Calculated properties

AlNb2C MAX phase in P63/mmc, #194; r2SCAN; magnetic moment 0.0 μB per atom
KIO2F2 in Pca21; diffusion Monte Carlo on cohesion (with LDA's fixed nodes); DMC cohesive energy 3.02 eV/atom
LiHC2O2 in P21/c, #14; the RPA on formation and cohesion (on r2SCAN's orbitals); RPA formation energy -1.10 eV/atom; RPA cohesive energy 4.91 eV/atom
SrCaSi in Pnma; r2SCAN; rigidity modulus 25 GPa; Young's modulus (Y) 61 GPa
Sn2O3 in P21/c; HSE06; magnetic moment 0.0 μB per atom
Co23B6 in Fm-3m, #225; r2SCAN; formation enthalpy -0.1 eV/atom
MnSeO4 in Cmcm, #63; r2SCAN+U; B_0 62 GPa
wollastonite (CaSiO3) in P-1, #2; G0W0 with the Bethe-Salpeter equation (from r2SCAN) (remark: estimated for the indirect exciton, with the direct one at 7.30 eV); calculated optical bandgap at the G0W0/BSE level 7.13 eV
Li2MnGeO4 in Pmn21; r2SCAN+U; calculated bandgap 3.0 eV
La3FeO6 in Cmc21; r2SCAN; mass per unit volume 5.96 g cm⁻³; energy above the convex hull of competing phases 1 meV/atom; cohesive energy 6.59 eV/atom
AlCo4Fe in P3m1, #156; r2SCAN; magnetic moment 1.6 μB per atom
B20 CrGe; PBEsol; cell volume per atom 13 Å³/atom